DFT results

GGA-PBEsol predicts that tetragonal Pt2PdAl (space group No. 127) has a mean density of states in a window of roughly ±0.4 eV centred on EF of 0.625 states/eV per atom, a G_VRH of 61.37 GPa, a Hill Young's modulus EH of 168.4 GPa, an elastic constant C11 of 341.1 GPa, an elastic constant C12 of 147.3 GPa and an elastic constant C13 of 188.3 GPa. HISS+SOC predicts that cubic Mg3ZrPt4 (space group No. 229) has a computed bandgap energy of 0.00 eV. GGA-PBEsol gives SrTiF5 (space group C2/c) (at 6 GPa) (remark: without LO-TO splitting) a top zone-centre optical mode of 591 cm⁻¹. GGA-PBEsol gives monoclinic In2STeSe (space group No. 9) a formation energy of -0.41 eV/atom.